Computed values

[HISS] wurtzite beryllium monoxide in P6₃mc, no. 186, missing Be atom (V_Be), N↑ − N↓ equivalent to 2 μB at q = 0 and 1 μB at q = -1: configuration-coordinate difference ΔQ between the q = 0 and q = -1 equilibrium geometries = 1.01 amu^½ Å, maximum displacement of any atom between the q = 0 and q = -1 geometries = 0.18 Å
[ωB97M-V//ωB97X-D3(BJ)] pre-reactive complex for gas-phase ligand exchange between ScCl₃ and SiF₄ to form ScCl₂F and SiClF₃, spin singlet (remark: not checked against measurements): enthalpy relative to the separated reactants at 298 K = -51.0 kJ mol⁻¹
[r2SCAN] oxygen vacancy (V_O) close to the interface of ZnO(11-20) with amorphous Al₂O₃, 1.7 Å deep in the a-Al₂O₃ layer measured from interface 1, bonded to 3 Al (remark: one site in one model; shallow levels aren't counted; a nearby site is lower; a lower state of another sort isn't counted; a lower structure may be missing): stable charge state across the ZnO band gap = 2 e
[r2SCAN+rVV10] Si(110) covered with hydrogen except at the reacting site, band of the Ge-Si stretch of SiH3 bonded to Ge (one mode per cell) at the reacting site before the step SiH3* → SiH* + H2(g) (at two bonded surface atoms (Ge-SiH3 and Ge-H)), A_cell = 1.3 nm² (remark: not checked against measurements): IR intensity per cell with the field normal to the surface = 0.0 km/mol
[r2SCAN] diffusion of P in bulk bcc Mo (remark: this method missed its lab check): activation energy of diffusion, Ea, with any defect formation energy included = 4.04 eV
[r2SCAN+rVV10] free-standing (100) slab of nonpolar orthorhombic (Pbcn) ZrO₂ with 6 cation layers, indexing cell 5.0 Å × 5.6 Å × 5.2 Å, O-to-NH substitution density of 1 per 29 Å² per side (remark: not checked against measurements; the Pbcn crystal isn't quite a minimum; the bare film is only metastable; it may have no barrier to the lower form; sensitive to the arrangement of H; only metastable): change in ionization potential relative to the bare film (from the bulk VBM, averaged over both surfaces) = -1.18 eV
[ωB97X-D3(BJ)] gaseous ScCl2(NMe2)⁺, doublet, cation of: dichloro(dimethylamido)scandium: ZPVE = 2.257 eV
[HSE06] zinc blende gallium monoarsenide, Ga-on-As antisite defect paired with a Ga-on-As antisite defect (Ga_As–Ga_As), charge -1, spin 1/2, about C1 symmetry, nucleus: Ga with 4 Ga at 2.39 to 2.55 Å, part of the defect and with the most spin (remark: sensitive to the k-mesh; rough, as it's sensitive to the k-mesh; the isotropic part lacks core polarization): A_iso(⁶⁹Ga) = -81.9 MHz, axial hyperfine coupling constant b of ⁶⁹Ga (with A∥ = a + 2b) = 72.4 MHz
[r2SCAN] H diffusion along the coherent interface of Ir(111) with Ru(0001), matched at 1:1 surface cells, rotated by 0°, Ru strained by 0.5% and 0.5% (remark: this method missed its lab check; an idealized interface; the defect probably lies lower away from the interface): excess energy of H on an interstitial site over the most favorable H configuration there = 0.00 eV
[PBEsol] Ti substituting for Cu at the Σ5 (310)[001] symmetric tilt grain boundary in θ-CuAl2, 1.1 solute atoms per nm² (remark: not checked against measurements; may include another fault beside the boundary; a lower, rearranged form isn't counted): segregation energy from the same sort of site in bulk CuAl₂ (negative if bound) at the most stable site = -0.24 eV
[rev-vdW-DF2] single F atom bound to the Si-terminated tetragonal WSi₂(112) slab already carrying 4.8 O adatoms per nm², lateral cell area: 1.24 nm² (remark: the surface itself rearranges): shortest F-Si distance (adsorbate F, surface Si) = 1.61 Å
[r2SCAN] amorphous In-Ga-Zn oxide (In:Ga:Zn = 5:1:6), Zn atom (bonded to 4 O; 3.55 Å from the defect) at an O vacancy (charge 0; the missing O was bonded to 1 In and 2 Zn; nearest metals In at 1.3 Å, Zn at 1.7 Å, Zn at 2.7 Å, Zn at 2.8 Å and Zn at 3.2 Å) (remark: such values missed their lab check; a learned potential made the glass; includes a lasting rearrangement of the glass): C_Q (e²qQ/h) of ⁶⁷Zn = 25.1 MHz, asymmetry parameter η of the electric field gradient tensor = 0.52
[r2SCAN] an O vacancy with added N near the interface of nitrided SiO2 on the polar faces of 4H-SiC, 0.9 Å into the amorphous SiO2 from interface 1, the Si face, (0001), of 4H-SiC against nitrided SiO2 (remark: one site in one model; shallow levels aren't counted): thermodynamically stable charge state with EF at the 4H-SiC valence band maximum = 0.00 e, stable charge state at the CBM of 4H-SiC = -1 e
[r2SCAN] interstitial O near the interface of amorphous HfO2 on amorphous In3GaZn2O8, 0.3 Å into the amorphous In3GaZn2O8 from interface 2, bonded to 1 Hf + 1 In + 1 O at charge 0, bonded to 2 Hf + 1 In at charge -2, Fermi level at the VBM of amorphous In3GaZn2O8, against O2 molecules (remark: one site in one model; its depth differs with its charge; not checked against measurements): formation energy of the -2 charge state = 3.09 eV
[PBEsol] Ru(0001) with a (2×2) O adlayer at quarter-monolayer coverage in hcp hollows, band of the rock of CH3 bonded to N (mixed with the antisymmetric N-C stretch of CH3 bonded to N; the 3rd highest in wavenumber of 3 such; one mode per cell) at the reacting site after the step Hf(NMe2)4 → Hf(NMe2)3* + NMe2*, A_cell = 1.0 nm² (remark: such values missed their lab check in r2SCAN+rVV10; the product may have lower forms): harmonic vibrational frequency = 999 cm^-1
[r2SCAN] B-diniobium pentoxide, Rh on the Nb site (Rh_Nb): Bader charge on Rh for defect charge state q = +2 = 2.05 e, Bader charge on Rh for defect charge state q = +1 = 2.02 e, Bader charge on Rh for defect charge state q = 0 = 1.91 e, Bader charge on Rh for defect charge state q = -1 = 1.77 e, Bader charge on Rh for defect charge state q = -2 = 1.57 e